{"compound": "PdRh2Pt", "space_group": "I-4m2", "method": "DFT-LDA", "density of states within about 0.2 eV of the Fermi level [states/eV per atom]": 1.722, "mean Fermi velocity [10⁵ m/s]": 3.147}
{"compound": "Sn2Ca2AsP", "space_group": "P4mm", "method": "mBEEF", "density of states within about 0.2 eV of the Fermi level [states/eV per atom]": 0.227}
{"compound": "Ti3ZrC4", "space_group": "Pm-3m", "method": "HSE", "density of states within about 0.2 eV of the Fermi level [states/eV per atom]": 0.071}
{"compound": "W2VCN2", "space_group": "Amm2", "method": "BLYP", "density of states within about 0.2 eV of the Fermi level [states/eV per atom]": 0.358}
{"compound": "Zr2ScMgN", "space_group": "P4/mmm", "system": "lattice fixed to that of MgScTi2N", "method": "GGA-PBEsol", "density of states within about 0.2 eV of the Fermi level [states/eV per atom]": 0.460, "Drude plasma energy (mean over directions) [eV]": 4.480, "Drude plasma energy (in the basal plane) [eV]": 4.315, "Drude plasma energy (along c) [eV]": 4.794, "resistivity times mean free path, ρλ (mean over directions) [10⁻¹⁶ Ω m²]": 12.69, "resistivity times mean free path, ρλ (in the basal plane) [10⁻¹⁶ Ω m²]": 13.85}
{"compound": "ZnRh3", "space_group": "P4/mmm", "system": "lattice fixed to that of Cu3Zn", "method": "LDA (VWN)", "density of states within about 0.2 eV of the Fermi level [states/eV per atom]": 1.013, "mean Fermi velocity [10⁵ m/s]": 3.540}
{"compound": "PtCa2LaBa", "space_group": "P4/mmm", "system": "lattice fixed to that of BaSrCa2Pt", "method": "r²SCAN", "density of states within about 0.2 eV of the Fermi level [states/eV per atom]": 0.752, "Drude plasma energy (mean over directions) [eV]": 2.642, "Drude plasma energy (in the basal plane) [eV]": 2.466, "Drude plasma energy (along c) [eV]": 2.962, "resistivity times mean free path, ρλ (mean over directions) [10⁻¹⁶ Ω m²]": 28.96, "resistivity times mean free path, ρλ (in the basal plane) [10⁻¹⁶ Ω m²]": 33.03}
{"compound": "Co3Ta4", "space_group": "P6/mmm", "method": "vdW-DF-C09", "density of states within about 0.2 eV of the Fermi level [states/eV per atom]": 0.934}
{"compound": "Pd2Co5Mn", "space_group": "I4/mmm", "method": "GGA-PBEsol", "density of states within about 0.2 eV of the Fermi level [states/eV per atom]": 1.109, "spin polarisation near the Fermi level [%]": -45.59, "shear modulus (Hill average) [GPa]": 99.85, "Young's modulus (Hill average) [GPa]": 257.0, "elastic constant C11 [GPa]": 369.8, "elastic constant C12 [GPa]": 82.41}
{"compound": "Ge2STe3", "space_group": "Cm", "method": "DFT-LDA", "density of states within about 0.2 eV of the Fermi level [states/eV per atom]": 0.303}
{"compound": "AgAuCa", "space_group": "Imm2", "method": "OFR2", "density of states within about 0.2 eV of the Fermi level [states/eV per atom]": 0.341}
{"compound": "IrPdZnGa", "space_group": "F-43m", "method": "GGA-PBEsol", "density of states within about 0.2 eV of the Fermi level [states/eV per atom]": 0.389, "mean Fermi velocity [10⁵ m/s]": 6.128, "Drude plasma energy (mean over directions) [eV]": 6.158, "resistivity times mean free path, ρλ (mean over directions) [10⁻¹⁶ Ω m²]": 10.61}
{"compound": "InZr4B2Se", "space_group": "P-6m2", "system": "lattice fixed to that of Zr4InC2Se", "method": "WC", "density of states within about 0.2 eV of the Fermi level [states/eV per atom]": 0.515}
{"compound": "NbTaHfC3", "space_group": "P3m1", "system": "+2.4% (11-20) biaxial strain, out-of-plane dimension fixed", "method": "TPSS", "density of states within about 0.2 eV of the Fermi level [states/eV per atom]": 0.299}
{"compound": "Al2GaZr", "space_group": "I4/mmm", "system": "at 10 GPa", "method": "GGA-PBEsol", "density of states within about 0.2 eV of the Fermi level [states/eV per atom]": 0.299, "mean Fermi velocity [10⁵ m/s]": 6.715}
{"compound": "AuTi2", "space_group": "I4/mmm", "method": "r2SCAN+SOC", "density of states within about 0.2 eV of the Fermi level [states/eV per atom]": 0.420, "mean Fermi velocity [10⁵ m/s]": 3.902}
{"compound": "PtCoHf2Ge2", "space_group": "P3m1", "method": "DFT-LDA", "density of states within about 0.2 eV of the Fermi level [states/eV per atom]": 0.485}
{"compound": "OsLaSi3", "space_group": "I4mm", "method": "rev-vdW-DF2", "density of states within about 0.2 eV of the Fermi level [states/eV per atom]": 0.377}
{"compound": "RhSrSi6", "space_group": "P4/mmm", "system": "lattice fixed to that of SrRhAl6", "method": "WC", "remark": "doubtful: a control may not isolate what it is meant to, or may not be quite as described", "density of states within about 0.2 eV of the Fermi level [states/eV per atom]": 0.332}
{"compound": "CsNaIn2Si2", "space_group": "P4mm", "method": "vdW-DF2", "density of states within about 0.2 eV of the Fermi level [states/eV per atom]": 0.272}
{"compound": "ZnCs2F5", "space_group": "P4/mmm", "system": "biaxially strained by +2% in the (001) plane", "method": "r2SCAN+SOC", "remark": "doubtful: the average over energy may be far from the value at the Fermi level itself, and can even change the other way", "density of states within about 0.2 eV of the Fermi level [states/eV per atom]": 0.877}
{"compound": "AuPtTi6", "space_group": "Pm-3", "method": "GGA-PBEsol", "density of states within about 0.2 eV of the Fermi level [states/eV per atom]": 1.113}
{"compound": "AlIr2ZrY", "space_group": "I-4m2", "system": "+1.2% [001] uniaxial strain", "method": "vdW-DF-cx", "density of states within about 0.2 eV of the Fermi level [states/eV per atom]": 0.716, "energy relative to the unstrained cell [meV/atom]": 1.295, "uniaxial stress, positive in tension [GPa]": 1.689}
{"compound": "CoSb2", "space_group": "I4/mcm", "method": "BLYP", "density of states within about 0.2 eV of the Fermi level [states/eV per atom]": 0.952}
{"compound": "ZrTaNb2", "space_group": "Fm-3m", "method": "r²SCAN", "density of states within about 0.2 eV of the Fermi level [states/eV per atom]": 1.566, "mean Fermi velocity [10⁵ m/s]": 4.614, "Drude plasma energy (mean over directions) [eV]": 7.617, "resistivity times mean free path, ρλ (mean over directions) [10⁻¹⁶ Ω m²]": 4.599}
{"compound": "RuPtW", "space_group": "P4/nmm", "method": "GGA-PBEsol", "density of states within about 0.2 eV of the Fermi level [states/eV per atom]": 0.605, "shear modulus (Hill average) [GPa]": 134.8, "Young's modulus (Hill average) [GPa]": 352.8, "elastic constant C11 [GPa]": 616.9, "elastic constant C12 [GPa]": 84.46, "elastic constant C13 [GPa]": 212.1}
{"compound": "ZnCuIr2", "space_group": "P4mm", "system": "+0.75% [100] uniaxial strain", "method": "vdW-DF2", "density of states within about 0.2 eV of the Fermi level [states/eV per atom]": 0.925, "mean Fermi velocity [10⁵ m/s]": 3.065, "energy relative to the unstrained cell [meV/atom]": 0.535, "uniaxial stress, positive in tension [GPa]": 1.233}
{"compound": "SbGa3N3As", "space_group": "P3m1", "method": "rSCAN", "density of states within about 0.2 eV of the Fermi level [states/eV per atom]": 0.220}
{"compound": "CoPt3", "space_group": "C2/m", "system": "+2.4% biaxial strain in the (001) plane", "method": "DFT-LDA", "density of states within about 0.2 eV of the Fermi level [states/eV per atom]": 1.343, "mean Fermi velocity [10⁵ m/s]": 3.032, "spin polarisation near the Fermi level [%]": -30.61, "largest spin moment on one atom [μB]": 1.973, "experimental value": "unstrained CoPt3 (L1_2 ordered, Pm-3m): ordered moment = 1.64 μB (for Co, bulk, chemically ordered, polarized neutron scattering)"}
{"compound": "CuPtZr4", "space_group": "Cmmm", "method": "GGA-PBEsol", "density of states within about 0.2 eV of the Fermi level [states/eV per atom]": 0.733, "shear modulus (Hill average) [GPa]": 45.00, "Young's modulus (Hill average) [GPa]": 121.5, "Poisson's ratio (Hill average)": 0.350, "longitudinal speed of sound in a polycrystal [km/s]": 4.649, "transverse speed of sound in a polycrystal [km/s]": 2.234}
{"compound": "Pt2GeSi", "space_group": "Fm-3m", "method": "SCAN+rVV10", "density of states within about 0.2 eV of the Fermi level [states/eV per atom]": 0.332, "mean Fermi velocity [10⁵ m/s]": 9.778}
{"compound": "TiS2", "space_group": "I4_1/amd", "method": "GGA-PBEsol", "density of states within about 0.2 eV of the Fermi level [states/eV per atom]": 0.253}